## wurtzite aluminum nitride, -1% equibiaxial strain in (10-10)
MS2 results
hole effective mass (harmonic mean over directions): 0.655 m_0

## Mg2Sb [Fm-3m], on the lattice of Mg2Pb
revPBE+D3(BJ) results
density of states within about 0.2 eV of the Fermi energy: 0.646 states/eV per atom
average Fermi velocity: 7.932 10⁵ m/s

## Hg6 S1 Se4 Te1 [P3m1]
Stillinger-Weber (force field) results
Voigt–Reuss–Hill shear modulus: 17.74 GPa
isotropic Young's modulus in the Voigt–Reuss–Hill (VRH) scheme: 47.69 GPa
single-crystal elastic constant C11: 74.23 GPa
single-crystal elastic constant C12: 40.00 GPa
single-crystal elastic constant C13: 37.30 GPa
single-crystal elastic constant C33: 82.14 GPa

## zincblende SiGe [F-43m]
GW (G0W0@PBE) results
calculated minimum direct band gap: 2.584 eV

## Mo1 S4 V1 [P-6m2]
GGA-PBE results
net magnetization: 0.13 μB/atom

## K3 Nb2 O9 Ta1 [P4mm], shear strain of +4.5% between the [110] and [001] directions
GGA-PBEsol results
remark: doubtful: the cells may differ in a second way, such as a distortion that only some of them made, so their differences needn't come from the stated change
⟨dNN⟩: 2.082 Å
minimum first-shell coordination distance d_min of O: 1.893 Å
first-shell O bond distance (max.): 2.139 Å

## Cu1 K1 S3 Zr1 [Cmcm], +1% equibiaxial strain in (100)
GGA-PBE results
V/N: 22.5 A^3/atom

## Ce1 Ru2 Si2 [I4/mmm], -0.5% equibiaxial strain in (001)
GGA-PBE results
elastic strain energy: 0.889 meV atom⁻¹
⟨σ∥⟩ (tension positive): -1.466 GPa